Simulation summary

crystal, method, remark, log₁₀ of the forward rate constant kf (s⁻¹) at 200 °C, log₁₀ of the forward rate constant kf (s⁻¹) at 300 °C, log₁₀ of the forward rate constant kf (s⁻¹) at 400 °C, log10 of the backward rate constant in site⁻¹ s⁻¹ at 300 °C and unit coverages
elementary step *SiFI → *SiI + *F on the Ni/Si-terminated (010) facet of NiSi in the cell setting with b < a < c, harmonic transition-state theory on RPBE//rev-vdW-DF2, a much lower path may exist, 1.6, 3.5, 4.9, 0.7
the reaction TiNF* → TiN* + F* on N/Ti-terminated TiN(100), harmonic transition-state theory on RPBE//rev-vdW-DF2, -, -5.7, -2.5, -0.3, 5.2